Ti3Zn3O (Fd-3m), (211) surface | r²SCAN+rVV10 | E_surf: 2.1 J/m^2
CaCu2V2O8 (P21/c), (012) surface | r²SCAN | E_surf: 0.6 J/m^2
triclinic Hg8Cd3MoTe12(010) slab (#1) | r²SCAN+rVV10 | E_surf: 0.3 J/m^2
cubic Hg2Sb2O7(331) slab (#227) | r²SCAN+rVV10 (remark: may be polar) | E_surf: 1.7 J/m^2
Hf3C2 (Fddd), (010) surface | r²SCAN | E_surf: 2.1 J/m^2
orthorhombic Ti3Ru(012) slab (#71) | r²SCAN | E_surf: 2.3 J/m^2
hexagonal PbNi6Mn2Te3O18(11-20) slab (#176) | r²SCAN+U | E_surf: 1.2 J/m^2
monoclinic Pt5Si2(11-2) slab (#15) | r²SCAN | E_surf: 1.4 J/m^2
tetragonal HeCa3Al2O6(001) slab (#139) | r²SCAN | E_surf: 1.0 J/m^2
cubic Mg3As2(111) slab (#206) | r²SCAN+rVV10 | E_surf: 0.7 J/m^2
triclinic Ag5Au3S4(100) slab (#1) | r²SCAN | E_surf: 0.2 J/m^2
cubic La3Bi5O12(100) slab (#217) | r²SCAN | E_surf: 0.7 J/m^2
orthorhombic MgIrGe(100) slab (#62) | r²SCAN | E_surf: 1.3 J/m^2
orthorhombic Sc2SbS(111) slab (#62) | r²SCAN+rVV10 | E_surf: 1.1 J/m^2
V3GeC (Cmcm), (130) surface | GGA-PBEsol | E_surf: 2.0 J/m^2
orthorhombic CaGa2B2O7(111) slab (#63) | r²SCAN | E_surf: 1.0 J/m^2